hexagonal FeGe (space group P6/mmm) by TM (remark: doubtful: it includes the strain energy of another functional's geometry) -> formation enthalpy -0.19 eV per atom
CoNi5In2 (space group I4/mmm) by PBEsol -> formation enthalpy 0.00 eV per atom
Ge6SnS3Se4 (space group Cm) by r2SCAN (remark: doubtful: it includes the strain energy of another functional's geometry) -> formation enthalpy -0.18 eV per atom
CrCu5As (space group P4/mmm) by PBEsol (remark: not the ground state) -> formation enthalpy 0.25 eV per atom
BaHfPb2O6 (space group P4mm) by AM05 (remark: doubtful: it includes the strain energy of another functional's geometry) -> formation enthalpy -2.13 eV per atom
ZnPb2Sn2Te5 (space group R3m) by vdW-DF-C09 -> formation enthalpy -0.30 eV per atom
MnAsSiO (space group Pmma) by MS-B86bl (remark: not the ground state; doubtful: it includes the strain energy of another functional's geometry) -> formation enthalpy -0.42 eV per atom
Ti4O5 (space group I4/m) by r2SCAN -> formation enthalpy -2.98 eV per atom
Ba2RuCdN (space group P4/mmm) by SevenNet-0 (machine-learned potential) -> formation enthalpy -0.29 eV per atom
WPd4 (space group I4/m) by PBEsol -> formation enthalpy -0.13 eV per atom
ScAgSi (space group P-62m) by rev-vdW-DF2 -> formation enthalpy -0.54 eV per atom
WNb2S4Se2 (space group P-6m2) by r2SCAN+D3(BJ) -> formation enthalpy -1.05 eV per atom
Hf2ZrSn2S10 (space group P-3m1) by r2SCAN+D3(BJ) -> formation enthalpy -1.36 eV per atom
Co3Ti2Si (space group P-3m1) by LDA (remark: doubtful) -> formation enthalpy -0.63 eV per atom
Nb4WB6 (space group Cmmm) by MS0 (remark: doubtful: it includes the strain energy of another functional's geometry) -> formation enthalpy -0.56 eV per atom
Ac2HfN2Te2 (space group I4/mmm) by HSE06 -> formation enthalpy -1.75 eV per atom
Au3PO4 (space group P-43m) by r2SCAN (remark: doubtful: two programs disagree under PBEsol) -> formation enthalpy -0.67 eV per atom
Mg2Pb2ZnSe5 (space group Imm2) by PET-MAD-S 1.6 (machine-learned potential) -> formation enthalpy -0.87 eV per atom
LaInS3 (space group Cmc2_1) by rev-vdW-DF2 -> formation enthalpy -1.42 eV per atom
CsTlVF2Br4 (space group I-4m2) by PBEsol -> formation enthalpy -1.71 eV per atom
argentous oxide (space group Pnma) by AM05 (remark: doubtful: it includes the strain energy of another functional's geometry) -> formation enthalpy 0.00 eV per atom [experimental value: Ag2O (Pn-3m): formation enthalpy = -30.56 kJ/mol (298 K)]
BaPbTi2O6 (space group Cm) by r2SCAN -> formation enthalpy -3.01 eV per atom
InAl4P4As (space group I-4) by MACE-MPA-0 (machine-learned potential) -> formation enthalpy -0.52 eV per atom
RaP2O6 (space group P-31m) by MS-PBEl -> formation enthalpy -2.22 eV per atom
IrCo2Ni2Al5 (space group R3m) by HSE06 (remark: doubtful: it includes the strain energy of another functional's geometry) -> formation enthalpy -0.79 eV per atom
HfZrInAl (space group P4mm) by PBEsol -> formation enthalpy -0.37 eV per atom
barium digermanide (space group I4/mmm) by PBEsol -> formation enthalpy -0.35 eV per atom
Mg2Pt9Au (space group P4/mmm) by rev-vdW-DF2 -> formation enthalpy -0.38 eV per atom
TiCo4Ge3 (space group I4/mmm) by optB88-vdW (remark: doubtful: it includes the strain energy of another functional's geometry) -> formation enthalpy -0.22 eV per atom
Cs2NaCrI6 (space group P-3m1) by LDA (remark: doubtful: it includes the strain energy of another functional's geometry) -> formation enthalpy -1.31 eV per atom
Au4Ga3Sb (space group I4/mmm) by PBEsol -> formation enthalpy -0.09 eV per atom
Li2Y2SiS6 (space group Cc) by PBEsol -> formation enthalpy -1.48 eV per atom